crystal; case; method; remark; change in vacuum-level discontinuity on dopant incorporation (surface with positive polarization charge minus surface with negative polarization charge) [eV]
a free-standing (001) film of 6 cation layers cut from polar orthorhombic (Pca21) ZrO2; polar axis c, 1×2 cell, with 2 × (OH⁻ added on the positive face and H⁺ added on the negative face), doped with 1 La for Zr and 1 F for O per 53 Å² cell, dopants in the outermost cation layer at the polarization's negative face; r²SCAN+rVV10; "not checked against measurements; sensitive to the arrangement of H"; -0.11